Q: What does r2SCAN give for hexagonal tungsten triselenide [P6/mmm]?
A: The electronic density of states near the Fermi level (within about 0.4 eV) is 0.671 states/eV per atom and the ΔE relative to P4/ncc is 313.4 meV per atom.